Calculated properties

At the r2SCAN with spin-orbit coupling level, P2 Sr1 Tl2 in R-3m shows an E_inv (r2SCAN, negative for inverted bands) of -0.60 eV.
At the r2SCAN+rVV10 level, Ce1 Na2 O3 in C2/m shows a cell volume per atom of 14.0 Å^3/atom.